First-principles data

Within DFT (r2SCAN), the Cl_Cu-O_i pair in Cu [Fm-3m] (supercell of 108 sites, d_pair = 3.02 Å, no host neighbors in common, CN(O–Cu) = 6) is found to have a closest O-Cu contact of 1.92 Å.